Calculated properties

## Mg-Zn-Ga compound Mg2Zn3Ga2 (C2/m, #12)
r2SCAN meta-GGA results
elastic tensor component C11: 119 GPa
elastic tensor component C12: 31.2 GPa
elastic tensor component C13: 47.2 GPa
elastic tensor component C22: 127 GPa
elastic tensor component C23: 38.5 GPa
elastic tensor component C33: 99.5 GPa

## monoclinic rubidium tantalate (C2/m, #12)
r2SCAN meta-GGA results
elastic tensor component C44: 18.8 GPa
elastic tensor component C55: 27.0 GPa
elastic tensor component C66: 33.6 GPa
elastic tensor component C15: 2.0 GPa
elastic tensor component C25: -1.3 GPa
elastic tensor component C35: -17.0 GPa

## LiAlAs2O7 (C2)
r2SCAN meta-GGA results
elastic tensor component C46: 22.9 GPa

## lanthanum palladium iridium oxide LaPdIrO6 (P-31c, #163)
r2SCAN meta-GGA results
elastic tensor component C11: 235 GPa
elastic tensor component C12: 143 GPa
elastic tensor component C13: 110 GPa
elastic tensor component C33: 163 GPa
elastic tensor component C44: 53.4 GPa
elastic tensor component C15: 18.9 GPa